Ba6Mg7F26 (space group Immm) by r²SCAN → mean on site force constant (Ba) 104 N/m, mean on site force constant (Mg) 211 N/m, mean on site force constant (F) 99 N/m
Ca2MnWO6 (space group R3), absolute temperature 300 K by r2SCAN+U → median free path (heat carriers) 27 nm, median speed (heat carriers) 3.0 km/s, median lifetime (heat carriers) 8.5 ps
potassium aluminium tetrafluoride (space group P2_1/m) by HSE06 → electronic permittivity 1.86, refractive index 1.36, birefringence 0.011, reflectance below the gap 0.024, electronic polarisability 4.34 Å³ per formula unit
sillimanite (Al2SiO5) by r²SCAN → percent change of axes for 1 percent of volume (a) 0.48, percent change of axes for 1 percent of volume (b) 0.19, percent change of axes for 1 percent of volume (c) 0.33
Ba2CuAu (space group Pmc2_1) by PBEsol+SOC → resistivity rise at 300 K 0.34 % per K, resistivity at 77 K 16 μΩ cm, resistivity of 8nm wire along best of three axes at 300 K 87 μΩ cm, current weighted mean free path at 300 K 5.1 nm, Drude lifetime at 300 K 14 fs, electronic thermal conductivity by Wiedemann Franz at 300 K 10 W/(m K)
MgGaAlTeSe3 (space group P1) by r2SCAN+rVV10 → highest phonon frequency 381 cm-1, highest longitudinal phonon frequency at gamma 381 cm-1, mean phonon frequency 179 cm-1, Debye temperature of the mean phonon frequency 344 K, widest phonon gap 30 cm-1, zero point energy 33.4 meV/atom
MgZnSe2 (space group P-4m2) by r2SCAN and r2SCAN+rVV10 → static dielectric constant 8.0
Nb2Ni3S8 (space group Pbam) by r²SCAN → electron Frohlich coupling 0.166, electron polaron binding 4.8 meV, electron polaron mass 0.71 m_e, mean longitudinal polar phonon 29 meV
Ag2Ga2TeS3 (space group C2) by r²SCAN → highest phonon frequency 371 cm-1, highest longitudinal phonon frequency at gamma 371 cm-1, mean phonon frequency 170 cm-1, Debye temperature of the mean phonon frequency 327 K, widest phonon gap 44 cm-1, zero point energy 31.7 meV/atom
CaCuAs2O7 (space group P2_1/c) by r2SCAN and HSE06 → static dielectric constant 8.1
Zn2Ga2O5 (space group R3m), holes by HSE06+SOC → Seebeck coefficient at 900 K (doping 1e+18 per cm³) 817 μV/K, Seebeck coefficient at 900 K (doping 1e+19 per cm³) 619 μV/K, Seebeck coefficient at 900 K (doping 1e+20 per cm³) 421 μV/K, Seebeck coefficient at 900 K (doping 1e+21 per cm³) 223 μV/K
dilanthanum trisulfide (space group Pnma) by r2SCAN+SOC (remark: The undoped crystal's own electrons and holes change the coefficient by 10 μV/K or more up to 10¹⁸ per cm³ at 900 K, and the second set's often at heavier doping and lower temperature too. Those values hang on the gap, and on giving electrons and holes the same relaxation time. r2SCAN usually makes a gap too narrow. HSE06 gives these bands a gap of 1.68 eV) → undoped conductivity over relaxation time (a, 900 K) 0.0029 ×10¹⁸ per Ω m s, undoped conductivity over relaxation time (b, 900 K) 0.0027 ×10¹⁸ per Ω m s, undoped conductivity over relaxation time (c, 900 K) 0.0026 ×10¹⁸ per Ω m s
Ca3LaRhO6 (space group R-3c), holes by r2SCAN+SOC → Seebeck coefficient at 600 K (doping 1e+18 per cm³) 776 μV/K, Seebeck coefficient at 600 K (doping 1e+19 per cm³) 578 μV/K, Seebeck coefficient at 600 K (doping 1e+20 per cm³) 379 μV/K, Seebeck coefficient at 600 K (doping 1e+21 per cm³) 181 μV/K
In3AsSe3 (space group Pmn21), at 300 K by r2SCAN+rVV10 → frequency below which heat is carried (50%) 37 cm-1, frequency below which heat is carried (90%) 76 cm-1
Mg2Ga2S5 (space group P-3m1), electrons by HSE06+SOC → Seebeck coefficient at 900 K (doping 1e+18 per cm³) -477 μV/K, Seebeck coefficient at 900 K (doping 1e+19 per cm³) -285 μV/K, Seebeck coefficient at 900 K (doping 1e+20 per cm³) -137 μV/K
Cu2GeSeS2 (space group Imm2) by r²SCAN → rms displacement at 298 K (Se, a) 0.089 Å, rms displacement at 298 K (Se, b) 0.098 Å, rms displacement at 298 K (Se, c) 0.086 Å, rms displacement at 298 K (S, a) 0.098 Å, rms displacement at 298 K (S, b) 0.091 Å, rms displacement at 298 K (S, c) 0.094 Å
Sr2Sb (space group I4/mmm) by r2SCAN+SOC (remark: The undoped crystal's own electrons and holes change the coefficient by 10 μV/K or more up to 10²⁰ per cm³ at 300 K, up to 10²¹ at 600 K and up to 10²¹ at 900 K, and the second set's often at heavier doping and lower temperature too. Those values, of which some even have their sign reversed, hang on the overlap, and on giving electrons and holes the same relaxation time. r2SCAN can close a real gap. HSE06 gives these bands no gap) → undoped conductivity over relaxation time (a, 300 K) 33 ×10¹⁸ per Ω m s, undoped conductivity over relaxation time (a, 600 K) 41 ×10¹⁸ per Ω m s, undoped conductivity over relaxation time (a, 900 K) 46 ×10¹⁸ per Ω m s, undoped conductivity over relaxation time (c, 300 K) 3.9 ×10¹⁸ per Ω m s, undoped conductivity over relaxation time (c, 600 K) 4.0 ×10¹⁸ per Ω m s, undoped conductivity over relaxation time (c, 900 K) 4.3 ×10¹⁸ per Ω m s
HfTi2O6 (space group C2/m), holes by HSE06+SOC → Seebeck coefficient at 300 K (doping 1e+18 per cm³) 634 μV/K, Seebeck coefficient at 300 K (doping 1e+19 per cm³) 440 μV/K, Seebeck coefficient at 300 K (doping 1e+20 per cm³) 272 μV/K, Seebeck coefficient at 300 K (doping 1e+21 per cm³) 158 μV/K
CsTmZnSe3 (space group Cmcm) by r2SCAN+rVV10 → vibrational free energy (50 K) 21 meV/atom, vibrational free energy (100 K) 15 meV/atom, vibrational free energy (200 K) -12 meV/atom, vibrational free energy (298 K) -50 meV/atom, vibrational free energy (600 K) -211 meV/atom, vibrational free energy (1000 K) -485 meV/atom
BaCaZnSb2 (space group Cmc2_1), electrons by r2SCAN+SOC (remark: The undoped crystal's own electrons and holes change the coefficient by 10 μV/K or more up to 10¹⁸ per cm³ at 300 K, up to 10¹⁹ at 600 K and up to 10¹⁹ at 900 K, and the second set's often at heavier doping and lower temperature too. Those values hang on the gap, and on giving electrons and holes the same relaxation time. r2SCAN usually makes a gap too narrow. HSE06 gives these bands a gap of 0.36 eV) → Seebeck coefficient at 600 K (doping 1e+18 per cm³) -95 μV/K, Seebeck coefficient at 600 K (doping 1e+19 per cm³) -239 μV/K, Seebeck coefficient at 600 K (doping 1e+20 per cm³) -110 μV/K
barium closo-dodecaborate (space group P31c) by r²SCAN (remark: signs depend on the cell's orientation) → piezoelectric stress coefficient (e11) 0.07 C/m², piezoelectric stress coefficient (e15) 0.01 C/m², piezoelectric stress coefficient (e31) 0.00 C/m², piezoelectric stress coefficient (e33) 0.00 C/m²
MgVSiO5 (space group P1) by HSE06 → electronic permittivity 3.76, refractive index 1.94, birefringence 0.142, reflectance below the gap 0.102, electronic polarisability 9.42 Å³ per formula unit
Sr2V2O7 (space group P-1), at 600 K by r²SCAN → median free path (heat carriers) 5.2 nm, median speed (heat carriers) 2.6 km/s, median lifetime (heat carriers) 1.8 ps
La5Mo2O12 (space group P1) by r2SCAN+U → formation energy -3.28 eV/atom